Compound  Symmetry  Case  Theory  Remark  Result
an interstitial H2 molecule in amorphous In-Ga oxide (In:Ga = 3:1)  -  mean over sites beside voids, Fermi level at the conduction band minimum, against H2 gas  DFT (r2SCAN)  a learned potential made the glass; not checked against measurements  energy to form the defect with net charge 0 and H2 intact 0.24 eV
the gas-phase ion-pair formation e⁻ + Ni(O2CH) → Ni⁺ + O2CH⁻ + e⁻  -  -  CCSD(T)//ωB97X-D3(BJ)  not checked against measurements  0 K thermochemical threshold energy 8.43 eV
diamond cubic Si  -  nearest-neighbor Al_Si–Cr_i pair, charge +1, spin 2, about Cs symmetry, nucleus: Si with 4 Si at 2.33 to 2.36 Å, 4.86 Å from the atom with the most spin, mean of 2 alike  DD-PBE0 on HSE06 geometries  -  spin-up minus spin-down electron count in the atom's Voronoi cell 0.014 electrons
gaseous RuO2(OH)  -  name: hydroxodioxoruthenium  binary-encounter-Bethe (BEB) theory on Hartree-Fock orbitals with an ωB97M-V threshold  not checked against measurements; its ionization threshold is unsure; Hartree-Fock's electronic state may differ from DFT's  electron-impact ionisation rate coefficient for Maxwellian electrons at kT = 2 eV 7.8e-17 m³/s; electron-impact ionisation rate coefficient for Maxwellian electrons at kT = 3 eV 8.3e-16 m³/s; electron-impact ionisation rate coefficient for Maxwellian electrons at kT = 5 eV 6.9e-15 m³/s; electron-impact ionisation rate coefficient for Maxwellian electrons at kT = 10 eV 4.4e-14 m³/s
SiC  P63mc  Se on Si's site at the quadruple Shockley stacking fault (4,4) on (0001), 4H polytype, Zhdanov numbers counted towards the Si face, charge 0  r2SCAN (VASP)  -  QTAIM charge of Se in the site adjacent to the fault plane 0.4 e; minimum Se–C separation for the site nearest the fault plane 1.954 Å; off-center displacement of Se at the site closest to the fault plane 0.53 Å; QTAIM charge of Se at a site remote from the fault 0.7 e; minimum Se–C distance far from the fault plane 1.990 Å; Se off-site displacement (far from the fault plane) 0.06 Å
gas-phase reaction ZrF2(OH)2 → ZrF2(OH) + OH  -  -  ωB97M(2)//PBE0-D3(BJ)  not checked against measurements  DH_298 (bond dissociation enthalpy) 532.8 kJ/mol
substitutional Ti at the Ru site of the Σ5 (310)[001] symmetric tilt grain boundary in CsCl-type RuAl  -  area per solute atom of 0.84 nm²  RPBE  not checked against measurements  E_seg at the most stable segregation site, relative to a substitutional site in bulk RuAl (negative if bound) -1.42 eV
NH3 adsorbed on the Mo(110) surface precovered with 12.5 × 10^14 CO/cm²  -  simulation cell of 1.12 nm² in the surface plane  optB88-vdW//rev-vdW-DF2  the same calculation in rev-vdW-DF2 missed its lab check on clean surfaces  surface binding energy of the adsorbate, Eb (negative if bound) -0.84 eV; change in adsorbate binding energy from the clean surface (positive = weakened, negative = strengthened) 0.27 eV
monoclinic HfO2  P21/c  Ni on Hf's site, charge -1, spin 1/2, about C1 symmetry, nucleus: Ni with 6 O at 1.86 to 2.22 Å, part of the defect and with the most spin  PBEsol on HSE06 geometries  transition-metal guests' couplings missed their lab check; the ground state is unsure; much of the isotropic part may be the PAW potential's error; the orbital term is left out, and may be large  A_iso(⁶¹Ni) 39.8 MHz
amorphous In-Ga-Zn oxide (In:Ga:Zn = 3:2:1)  -  Ga atom (bonded to 4 O; 2.65 Å from the defect) at interstitial H (charge -1; as H on metal; nearest metals In at 1.7 Å, In at 2.0 Å, Ga at 2.6 Å, Ga at 2.7 Å and Ga at 3.5 Å)  DFT (r2SCAN)  such values missed their lab check; a learned potential made the glass; usually not the lowest form at this charge  C_Q (e²qQ/h) of ⁷¹Ga -16.6 MHz; EFG asymmetry parameter η 0.37
rutile TiO2  P42/mnm  vacancy of Ti, charge -1, spin 1/2, about C1 symmetry, nucleus: O with 3 Ti at 1.89 to 2.03 Å, 2.46 Å from the atom with the most spin  r2SCAN on HSE06 geometries  this charge is never the stable one; the state is in doubt; the sign means little, as η is near 1  electric quadrupole interaction constant eQV_zz/h of O-17 -1.46 MHz
Mg at the Cu(111)/Ta2N(0001) coincidence interface (trigonal Ta2N, Ta-terminated)  -  solute on an Cu site 3.3 Å from the interface, one per 0.72 nm², 13:9 cell match, 13.9° rotation, Ta2N strain -1.2% and -1.2%  DFT (r2SCAN)  not checked against measurements; an idealized interface, with no sites tried inside the Ta2N  E_seg relative to a substitutional site in bulk Cu (negative if bound) 0.11 eV
w-AlN  -  nearest-neighbor Ge_Al–Si_Al pair, charge 0, Cs symmetry, local vibrational mode: the only one, mainly a stretch of N-Si  PBEsol at r2SCAN's lattice  -  ω_harm 952 cm-1
amorphous SiO2 with 4.1 OH/nm²  -  reaction O-[C3H9Si]* + Mo(NMe2)4 → O-Mo(NMe2)3* + [C3H9Si]NMe2 (Mo(NMe2)4 = tetrakis(dimethylamido)molybdenum) at a full inhibitor layer of (dimethylamino)trimethylsilane (bound by SiMe3(NMe2) + H* → SiC3H9* + C2H7N; 2.8 per nm²), less one molecule per cell,, lateral cell area: 1.45 nm²  rev-vdW-DF2//r2SCAN+rVV10  not checked against measurements; one patch of a glass that a learned potential made; the separated products may be too high; the slab has a lower form  ΔEr for non-interacting reactants going to non-interacting products 0.42 eV
Ne–Ta pair (neutral atoms, isolated)  -  lowest-lying state found, measured from the free-atom dissociation limit  scalar-relativistic PBE0  not checked against measurements; lacks spin-orbit coupling, which matters here  interatomic potential energy U(r) at r = 0.8 Å 193.1 eV; interatomic potential energy U(r) at r = 0.9 Å 119.5 eV; interatomic potential energy U(r) at r = 1 Å 76.22 eV; interatomic potential energy U(r) at r = 1.1 Å 49.28 eV; interatomic potential energy U(r) at r = 1.2 Å 32.03 eV; interatomic potential energy U(r) at r = 1.3 Å 20.88 eV
intermetallic CoAl  Pm-3m  free-standing [100] nanowire (d = 1.27 nm), 32 atoms per unit cell, composition Al16Co16  RPBE on rescaled PBEsol geometries  -  highest atom-resolved magnetic moment 1.44 μ_B; algebraically smallest magnetic moment on any atom (largest moment defined as positive) -0.21 μ_B; summed site magnetic moments Σm_i per 32-atom cell 5.58 μ_B
gas-phase protolysis MoO2Br2 + CH3CH(CH3)OH → MoO2(CH3CH(CH3)O)Br + HBr  -  -  PW6B95-D3(BJ)//ωB97X-D3(BJ)  the same calculation in ωB97M-V missed its lab check on transition metals' reaction enthalpies  ΔHr(T = 298 K) 2.4 kJ/mol
gas-phase reaction TiCpEt3 → TiCpEt2 + Et  -  -  a collision-limit estimate on ωB97M-V//PBE0-D3(BJ)  not checked against measurements  log10 of an upper bound on the high-pressure rate constant in s⁻¹ at 200 °C -2.7; log10 of an upper bound on the high-pressure rate constant in s⁻¹ at 300 °C 1.2; log10 of an upper bound on the high-pressure rate constant in s⁻¹ at 400 °C 4.0
gaseous WOCl4(NH2Me)  -  -  PBE0-D3(BJ)  -  permanent dipole moment 4.72 D; E_HOMO -8.59 eV; calculated HOMO/LUMO gap, ΔEH-L 4.16 eV; zero-point energy (ZPE) 201.9 kJ/mol; S°_298 467 J/(mol K); ω of the strongest IR band (harmonic) 364 cm-1
uncovered (111) face of rhodium  -  O atom (bonded to H and C, and to Rh of the surface) of intact adsorbed CF3COOH, adsorbed at a surface density of 1.01 × 10¹⁴ per cm²  PBEsol ΔSCF on r2SCAN+rVV10 geometries  not checked against measurements  XPS chemical shift of O 1s vs. O bonded to H and C in the free CF3COOH molecule, corrected by adding the adsorbate-free surface's work function -3.63 eV
C2H2/fluorinated α-Al2O3(0001) (15.3 bridging F nm⁻²)  -  non-dissociative adsorption, θ = 0.73 nm⁻²  ωB97M-V//r2SCAN+rVV10  not checked against measurements  adsorption energy, negative when adsorption is favourable -0.16 eV
beta-Si3N4  P63/m  Cr on Si's site, charge -1, spin 3/2, about Cs symmetry, nucleus: Cr with 4 N at 1.89 to 1.91 Å, part of the defect and with the most spin  r2SCAN on HSE06 geometries  transition-metal guests' couplings missed their lab check; the orbital term is left out, and may be large; in a test radical the isotropic part was over 25% off the all-electron value  ⁵³Cr isotropic HFCC a_iso 18.6 MHz; ⁵³Cr dipolar hyperfine coupling A_dip (A∥ = A_iso + 2A_dip) 4.97 MHz
heavily tellurium-doped 3C-SiC (F-43m) with 0.926% silicon-site substitution (4.5×10²⁰ cm⁻³)  -  periodically doped with neutral impurities, r2SCAN cell parameters from before doping, excluding SOC  TASK on r2SCAN geometries  the same calculation in HSE06 missed its lab check  calculated band-gap change ΔEg for jellium electron doping of the pure host to the same carrier concentration -0.027 eV; electron effective mass from the plasma frequency (undoped host in jellium, same n) 0.326 m_e; Drude plasma frequency of the pristine host with the same electron concentration and a uniform compensating background 1.95 eV
pseudomorphic Fe on TiN(111), with a full layer of O in the places of the next N  -  -  rev-vdW-DF2  the same calculation in r2SCAN+rVV10 missed its lab check on wetting; an idealized termination  formation energy per atom of monolayer 1 relative to the unstrained bulk metal (negative = wetting) 1.78 eV; formation energy per atom of monolayer 2 relative to the unstrained bulk metal -0.03 eV; formation energy per atom of monolayer 3 relative to the unstrained bulk metal 0.74 eV; excess surface energy of the monolayer-covered substrate over the bare substrate, bulk-metal reference 3.69 J/m²; Eb(1 ML) = (E_slab + N E_atom − EML/slab)/N 3.25 eV